Q: What does r²SCAN give for Cs3InH6 (space group C2/m)?
A: The D_calc is 4.04 g cm⁻³, the energy above the convex hull of competing phases is 19 meV per atom and the atomization energy per atom is 2.04 eV per atom.